## InGaZnO₄ glass, reaction Zn-O + HBr → Zn-Br + H-O of one molecule with one Zn-O bond, at one 1.98 Å bond picked as typical, with the attacked Zn bonded to 4 O, and the leaving O to 3 Zn and 1 In at angles of 86°, 109° and 114° to the bond
r²SCAN+rVV10 results
remark: a learned potential made the glass; other bonds change too; the molecule falls apart with no barrier; the attacked bond doesn't fully break; includes a lasting rearrangement of the glass
reaction-energy zero-point correction ΔZPE (free gas and pristine glass as reference): 0.17 eV

## transition state for the gas-phase protolysis reaction MoOCl₄ + PH₃ → MoO(PH₂)Cl₃ + HCl, singlet path
ωB97X-D3(BJ) results
bond-breaking Mo···Cl distance: 2.78 angstrom
Mo-Cl Mayer bond order (breaking bond): 0.49
bond-breaking H···P distance: 1.64 angstrom
H-P Mayer bond order (breaking bond): 0.51
forming Mo–P bond length: 2.51 angstrom
Mo–P Mayer bond order (forming bond): 0.86

## bare (111) slab of bixbyite-phase In₂O₃, C atom (bonded to H and 2 C; one of 5 alike) of intact adsorbed aniline, coverage 0.56 per nm²
PBEsol ΔSCF on r²SCAN+rVV10 geometries results
remark: not checked against measurements
C 1s binding energy shift referenced to the C bonded to H and 2 C in gas-phase C6H5NH2, average of 5 such atoms: 0.33 eV

## Rh(MeCp)(chd) adsorbed on Rh(100), chd: 1,3-cyclohexadiene
rev-vdW-DF2 results
remark: this method missed its lab check; an adsorbed state has a lower form, perhaps behind a barrier
adsorption energy E_ads (negative = bound): -1.75 eV
formation energy referenced to solid Rh and gas-phase CH₄ and H₂: 11.33 eV

## α-cristobalite SiO₂(101) slab bearing 4.9 single silanols (≡Si-OH) per square nanometer of surface, band of the C-C stretch of CH bonded to two C and Hf (mixed with the bend of CH bonded to two C and Hf; C-C stretch of CH3 bonded to C; the higher in wavenumber of 2 such; one mode per cell) at the reacting site after the step O-H* + Hf(MeCp)2Me(OMe) → O-Hf(MeCp)Me(OMe)* + MeCpH, 1.6 nm² cell
PBEsol results
remark: not checked against measurements; the product may have lower forms; rough, from few k-points
in-plane IR intensity per cell (x + y): 3.4 km/mol

## cubic gallium antimonide (GaSb) [F4̄3m, #216], primary knock-on gallium atom, bonded to 4 Sb, 144-atom cell at 0 K, kicked along [-1 0.15 0.55], 46° from pointing at a bonded neighbour, on a line that passes 1.2 Å from the Sb atom 4.9 Å ahead
r²SCAN molecular dynamics results
peak displacement of the struck atom (20.6 eV recoil): 3.80 angstrom
peak displacement of the struck atom (22.6 eV recoil): 3.80 angstrom
peak displacement of the struck atom (24.8 eV recoil): 3.80 angstrom
peak displacement of the struck atom (27.1 eV recoil): 3.80 angstrom
peak displacement of the struck atom (29.7 eV recoil): 3.80 angstrom

## amorphous mixed oxide of indium, gallium and zinc in the atomic proportions 1:3:6, Zn atom (bonded to 4 O; 3.77 Å from the defect) at an O vacancy (charge 0; the missing O was bonded to 1 Ga and 3 Zn; nearest metals Zn at 1.5 Å, Ga at 1.6 Å, Zn at 2.0 Å, Zn at 2.7 Å and Zn at 3.5 Å)
r2SCAN results
remark: not checked against measurements; a learned potential made the glass; with the core hole its sign may differ
initial-state Zn 1s core-level binding energy shift relative to the Zn average in the defect-free film: 0.36 eV
defect-induced initial-state shift in the Zn 1s binding energy of the same atom: -0.01 eV

## monoclinic zirconium dioxide, C-for-O substitution neighboring a Ga-for-Zr substitution (CO–GaZr), charge 0, spin 1/2, on the O site with 3 Zr at a mean 2.09 Å, about C1 symmetry, nucleus: C with 1 O at 1.43 Å, 1 Ga at 1.92 Å and 2 Zr at 2.21 to 2.76 Å, part of the defect and with the most spin
DD-PBE0 on HSE06 geometries results
remark: this charge is never the stable one
carbon-13 contact hyperfine coupling: 95.8 MHz
¹³C anisotropic hyperfine parameter b (A∥ = a + 2b): 66.3 MHz
spin density integrated over the atom's Voronoi cell: 0.718 electrons

## monoclinic Hf₀.₅Zr₀.₅O₂, space group P21/c, with Ti substituted on 12.5% of the cation sublattice, clamped to the polar phase's (111) plane at 0% biaxial strain, in its own lowest orientation, one quasi-random Hf14Zr14Ti4O64 cell
r²SCAN+rVV10 results
remark: not checked against measurements; the monoclinic phase is strongly distorted
ΔE relative to the polar Pca2_1 film: 23.0 meV per formula unit

## wurtzite aluminum nitride, S-for-N substitution neighboring a Si-for-Al substitution (SN–SiAl), charge 0, C1 but nearly Cs symmetry, atom: the defect's Si, with 3 N, 2 Al and 1 S as neighbours
HSE06 at r²SCAN's lattice results
highest local vibrational mode (LVM) frequency with only this atom allowed to move: 526 cm⁻¹

## hexagonal tantalum nitride (TaN) [P6̄m2, #187], free-standing (0001) slab, 1.3 nm thick,, 9 atomic layers, both faces Ta-terminated, with 6.7 F atoms/nm² adsorbed in an ordered layer on the top face, 300 K, current along [11-20], by projection on atomic spheres
r2SCAN results
remark: a slightly lower magnetic state may exist
ballistic conductance projected onto layer 6 from the top (N), normalised to the total: 0.2 %
ballistic conductance projected onto layer 7 from the top (Ta), normalised to the total: 6.4 %
ballistic conductance projected onto layer 8 from the top (N), normalised to the total: 3.1 %
ballistic conductance projected onto layer 9 from the top (Ta), normalised to the total: 69.1 %

## 2H-tungsten disulfide [P6₃/mmc, #194], Ta-for-W substitution neighboring a W vacancy (TaW–VW), 2H polytype, at the measured lattice, charge -1
r2SCAN results
remark: such values missed their lab check, which had only other elements
ΔE_B(S 2p) relative to the perfect crystal (initial state, mean of 2 atoms 1.9 Å from the defect centre): -1.48 eV
initial-state W 4f core-level binding energy shift relative to the pristine crystal for an atom 2.7 Å from the defect center: -0.26 eV
S 2p BE(defective) − BE(pristine), initial state only, 2-atom mean for the lower-valued of 2 kinds of site at 2.9 Å from the defect centre: -1.13 eV
initial-state S 2p core-level binding energy shift relative to the pristine crystal, averaged over 2 atoms at 2.9 Å from the defect center (higher value of 2 inequivalent site types at that distance): -0.55 eV
initial-state S 2p core-level binding energy shift relative to the pristine crystal for an atom 3.6 Å from the defect center: -1.09 eV
initial-state S 2p core-level binding-energy shift relative to the perfect crystal (single atom 3.7 Å from the defect center, lower value of the 2 inequivalent sites at that distance): -1.13 eV

## orthorhombic titanium disilicide (TiSi₂) [Cmcm, #63], P interstitial defect (Pᵢ), another low site, P takes a site of Si and pushes that atom out, P next to 3 Si and 4 Ti, host Si displaced off the lattice sites, 0.38 Å from the nearest ideal Si site
r²SCAN+rVV10 on rescaled r²SCAN geometries results
remark: not checked against measurements; the lowest interstitial has a host atom off its site, which may take a high barrier to reach
site energy relative to the r2SCAN minimum, P surrounded by 2 Si and 6 Ti with displaced host Si, ZPE-uncorrected: 0.07 eV

## Cu [Fm-3m], cleavage through a sheet of Be on Cu sites in the (100) plane, 3.92 Be per nm² or 1 per 4 primitive cells of the plane, neutral cell, cut between atomic planes 1.79 Å apart, with Be in the crystal before cleaving
r2SCAN results
Be Bader charge: 1.19 e
shortest Be-Cu interatomic distance: 2.473 angstrom
expansion perpendicular to the sheet: -0.08 angstrom

## Ru interstitial impurity inside a free-standing trigonal-prismatic (2H) WSe₂ monolayer
r²SCAN+rVV10+SOC results
remark: the same atoms are lower as another defect; such values missed their lab check
ε(+/0) − E_v: -0.09 eV
E_c − ε(+/0): 1.51 eV
defect level ε(+1/0) with respect to the vacuum level: -5.18 eV
ε(0/−) − E_v: 0.93 eV
E_c − ε(0/−): 0.48 eV
defect level ε(0/-1) with respect to the vacuum level: -4.16 eV

## P substituted for Si at the (211) twin boundary of C11b-type MoSi₂, one solute atom per 0.85 nm²
PBEsol results
remark: not checked against measurements
energy of the solute at its most stable segregation site minus that on a substitutional site in bulk MoSi₂: -0.34 eV

## cubic zinc sulphide (ZnS) [F4̄3m, #216], N_S at the perfect screw dislocation, Burgers vector 1/2⟨110⟩, line along ⟨110⟩, core structure: shuffle set, in the middle of a six-membered ring, one defect per 15.2 Å of line
HSE06 on r²SCAN geometries results
remark: the same calculation in r2SCAN missed its lab check in Si
dislocation binding energy for a Fermi level 0.13 eV above the valence band maximum, positive if attractive: 1.47 eV
dislocation binding energy for a Fermi level 3.19 eV above the valence band maximum, positive if attractive: 0.15 eV

## reaction RhH(CO)₄(g) + SiH₃N(CH₃)₂(g) → Rh(N(CH₃)₂)(CO)₄(g) + SiH₄(g) (ligand exchange)
ωB97X-D3(BJ) results
singlet-path TS entropy at 298 K and 1 bar with respect to infinitely separated reactants: -189.3 J/(mol K)
ZPE(TS) − ZPE(reactants), singlet path, reactants at infinite separation: 2.2 kJ/mol

## HfO₂(001) (monoclinic, clean surface), surface O atom (bonded to 2 Hf; level with the adsorbate-free surface's top heavy atom) beside intact adsorbed B2H6, coverage 0.95 per nm²
PBEsol ΔSCF on r²SCAN+rVV10 geometries results
remark: its lab check passed, but had no case like this; the surface is metastable, as it has a lower form; at best metastable, as a reacted form is lower; a bond of the surface opens
O 1s core-level binding energy (CLBE, from the surface's pre-adsorption vacuum level, aligned to one measured peak): 535.22 eV
O 1s relative binding energy (substrate line set to zero): -0.96 eV

## wurtzite-phase Zn₀.₆₇Mg₀.₃₃O(0001) layer between two palladium (111) contacts held at the same potential, 8 cation planes thick, ordered alloy with zigzag chains of the rarer cation, fcc Pd strained to fit the film, abrupt single-domain model
RPBE on r²SCAN+rVV10 geometries results
remark: the same calculation in HSE06 missed its lab check; sensitive to spin
φ_Bn at the interface where P points from the electrode into the film: 0.51 eV
E_C − E_F at the interface that the polarisation points towards: 0.69 eV
p-type SBH (polarization away from the interface): 1.32 eV
depth of the valence-band maximum below the electrode Fermi level (P toward the interface): 1.14 eV

## diamond cubic silicon, substitutional C neighboring a Fe interstitial defect (C_{Si}–Feᵢ), net spin 3 μB at charge +1 and 2 μB at charge 0, in a metastable form at charge +1
HSE06 results
remark: the pair isn't bound at some charges; such values missed their lab check
spectral width of the emission at T = 0 K (e⁻ capture, initial q = +1): 0.12 eV
spectral width of the emission at T = 0 K (h⁺ capture, initial q = 0): 0.13 eV

## metathesis reaction MoH(O)₂Cl + AlH₃ → MoH₂(O)₂ + AlH₂Cl in the gas phase
PBE0-D3(BJ)//ωB97X-D3(BJ) results
remark: not checked against measurements
enthalpy change from reactants to products at 298 K: -10.3 kJ/mol

## theta-Al2O3 [C2/m], Ga on Al's site next to a vacancy of O, charge -1, spin 1/2, on the Al site with 4 O at a mean 1.77 Å and the O site with 3 Al at a mean 1.79 Å, about C1 symmetry, nucleus: O with 3 Al at 1.75 to 1.89 Å, 1.89 Å from the atom with the most spin
r²SCAN on HSE06 geometries results
remark: in a test radical the isotropic part was over 25% off the all-electron value
isotropic hyperfine parameter a for ¹⁷O: -57.5 MHz
axial component of the ¹⁷O hyperfine tensor, (A∥ − A_iso)/2: -6.81 MHz

## conversion of the ring species cyclo[C(O)CCH₂CHCCCH₂CH₂]* to cyclo[C(O)CCHCHCCCH₂CH₂]* with release of H* onto Ir(100)
rev-vdW-DF2 results
breaking C-H bond distance at the TS: 1.66 angstrom
rigid-slab imaginary frequency at the first-order saddle point, given as a positive number: 833 cm⁻¹
q_ads(TS), net Bader charge: -0.90 e
ZPE correction to E_a,fwd: -0.17 eV

## hydrolytic cleavage of the silicon–nitrogen bond of the SiCN model compound SiF₃-N(CH₃)SiH₃ facilitated by aqueous H₃PO₄, 3 further explicit waters, etchant at 1 mol/L, associative path
ωB97M-V/SMD//B3LYP-D4 results
remark: this method missed its lab check; ωB97M-V's Si-N barriers are far below those from measured etch rates
activation free energy at 25 °C (largest rise from the reactants or any earlier minimum): 48.3 kJ/mol
log10 of the Eyring rate constant per bond (s⁻¹) at 25 °C and 1 M etchant: 4.3

## CuAl2 [I4/mcm], free-standing 0.75 nm thick (101) film, 12 atomic layers, both faces Al-terminated and cut 0.34 Å above the next Cu layer, with 4.3 O atoms/nm² adsorbed in an ordered layer on the top face
RPBE on rescaled r²SCAN geometries results
density of states at the Fermi energy per conductor atom: 0.264 states/(eV atom)

## a Si dangling bond (backed by three O) near the interface of nitrided SiO2 on Si0.75Ge0.25(110) strained to Si, 6.1 Å into the amorphous SiO2 from interface 1, total charge 0, reaction: Si• + H2O → Si-OH + H
HSE06 results
remark: one path at one site in one model; the bonds that change differ from those named; only one step of a longer route, starting from an intermediate; the products have a lower arrangement; not checked against measurements
energy of the final state with respect to the neutral dangling bond plus free H₂O: -0.48 eV

## the transition state of the gas-phase protolysis SiH(N(CH3)2)(OH)2 + H2O → Si(N(CH3)2)(OH)3 + H2, singlet path
ωB97X-D3(BJ) results
incipient H–H bond length: 1.16 angstrom
Mayer bond-order index for the developing H-H bond: 0.36

## the reaction SiFN(CH3)2* → SiN(CH3)2* + F* on Si/Ti-terminated Ti5Si3(0001)
r²SCAN+rVV10//rev-vdW-DF2 results
remark: the same calculation in rev-vdW-DF2 missed its lab check; run without spin, with rev-vdW-DF2's change with spin added; the program warned about an electronic state; the barrier may be too low, as DFT didn't follow the whole path
activation barrier relative to the adsorbed reactant: 0.39 eV

## amorphous Ga-Zn oxide (Ga:Zn = 2:1), O atom (neighbours Ga at 1.76 Å (which has 4 O), Ga at 1.77 Å (4 O); 3.58 Å from the defect) at an O vacancy (charge +2; the missing O was bonded to 3 Ga and 1 Zn; nearest metals Ga at 2.4 Å, Ga at 2.4 Å, Ga at 2.5 Å, Zn at 2.7 Å and Zn at 3.0 Å)
r²SCAN with half a core hole results
remark: such values missed their lab check; a learned potential made the glass; includes a lasting rearrangement of the glass
shift in the O K-edge absorption threshold with respect to the same atom without the defect: -1.29 eV
change in oxygen K-edge X-ray absorption centroid energy from that of the same atom without the defect: -0.52 eV

## gaseous TiF4(SMe2), name: (dimethyl sulfide)tetrafluorotitanium
binary-encounter-Bethe (BEB) theory on G0W0 levels//ωB97X-D3(BJ) results
remark: not checked against measurements
total electron ionization cross section at 100 eV: 17.1 Å²
total electron ionization cross section at 200 eV: 14.6 Å²
total electron ionization cross section at 500 eV: 9.18 Å²
total electron ionization cross section at 1000 eV: 5.72 Å²

## monoclinic HfO₂(001) film on an amorphous SiO₂ substrate, O atom (bonded to 2 Si at 1.63 to 1.66 Å with an angle of 118°; 5.2 Å from the defect's centre; 1.2 Å into the amorphous SiO2 from the interface) at an O vacancy (charge 0; 2.5 Å into the monoclinic HfO2 from the interface) in a stack
PBEsol ΔSCF on HSE06 geometries results
remark: atoms' shifts narrowly missed their lab check; one small model of the interface; includes this model's interface dipole
O 1s binding energy shift with respect to the average peak position within the monoclinic HfO₂ without the defect: 1.19 eV
initial-state term of ΔE_B(O 1s) relative to the mean E_B inside defect-free monoclinic HfO₂: -0.02 eV
final-state relaxation contribution to the O 1s BE shift relative to the average for atoms inside pristine monoclinic HfO₂: 1.21 eV